| compound | space group | method | result |
|---|---|---|---|
| Cu3Co3Se8 | R-3m | r²SCAN | unscreened Drude ħω_p 2.75 eV; energy of the lowest plasmon mode 4.49 eV; optical transparency window width ΔE above the plasmon 0.00 eV; absorptance averaged over the solar spectrum in the opaque limit 52 %; T_lum (film thickness 10 nm) 27 %; hyperbolic window width 0.00 eV |
| HfZrNiSi2 | C2/m | r²SCAN | unscreened Drude ħω_p 2.89 eV; lowest principal unscreened plasma frequency 2.60 eV; energy of the lowest plasmon mode 18.58 eV; absorptance averaged over the solar spectrum in the opaque limit 49 %; T_lum (film thickness 10 nm) 25 %; hyperbolic window width 0.00 eV |
| Y5CuSe4 | C2/m | r²SCAN | unscreened Drude ħω_p 2.15 eV; lowest principal unscreened plasma frequency 1.87 eV; energy of the lowest plasmon mode 12.17 eV; plasmonic figure of merit −ε′/ε″ at 633 nm 0.34; absorptance averaged over the solar spectrum in the opaque limit 52 %; T_lum (film thickness 10 nm) 58 % |
| Sc3IrGe3 | Cmcm | r²SCAN | unscreened Drude ħω_p 2.53 eV; lowest principal unscreened plasma frequency 2.35 eV; energy of the lowest plasmon mode 17.30 eV; absorptance averaged over the solar spectrum in the opaque limit 50 %; T_lum (film thickness 10 nm) 28 %; hyperbolic window width 0.00 eV |